Calculated properties

With PBEsol, we obtain for Ti₃Ag (No. 223) (-3% biaxial strain in (001), no Poisson relaxation) a density of electronic states g(E) within roughly 0.2 eV on either side of the Fermi level of 1.119 states/eV per atom, an E_strained − E_unstrained of 31.39 meV/atom and a mean biaxial stress (tension positive) of -11.16 GPa.
With HSE06, we obtain for Na₂SCl₄IBr (No. 79) a theoretical minimum vertical band gap of 2.781 eV.
Calculations on Cd₂SnSiAs₄ (No. 121) (+3.6% [100] uniaxial strain, lateral dimensions fixed) with PBEsol yield a density of electronic states g(E) within roughly 0.2 eV on either side of the Fermi level of 0.125 states/eV per atom, an E_strained − E_unstrained of 7.977 meV/atom and a uniaxial normal stress (compression negative) of 2.700 GPa.
With HSE06, we obtain for Cd₅ZnS₄Se₂ (No. 8) a heat of formation of -0.8 eV/atom.
With PET-OMat-S (machine-learned potential), we obtain for D03 Fe3Ga (Fm-3m) (at 2 GPa) a lowest Γ-point phonon frequency excluding acoustic modes (imaginary reported as negative) of 205.0 1/cm.
With LDA, we obtain for NaNbS2 (P63/mmc) a theoretical minimum vertical band gap of 1.438 eV.
With M06, we obtain for InGaAl₂P₂Sb₂ (No. 3) (biaxially strained by +2.4% in the (001) plane) a theoretical minimum vertical band gap of 1.214 eV.
Calculations on ordered PbSe₀.₇₅Te₀.₂₅ (No. 65) with LDA yield a mean atomic volume of 28 Å³ per atom.